According to CAM-B3LYP, MgZn3In4As4Se4 (space group R3m) (remark: doubtful: it includes the strain energy of another functional's geometry) has a mixing energy relative to ZnInAsSe and MgInAsSe in the R3m structure of 1.726 meV per atom.
According to LDA, rhombohedral Mg$_3$ZnIn$_4$As$_4$Se$_4$ (space group R3m) (remark: doubtful: it includes the strain energy of another functional's geometry) has a mixing energy relative to ZnInAsSe and MgInAsSe in the R3m structure of 1.143 meV per atom.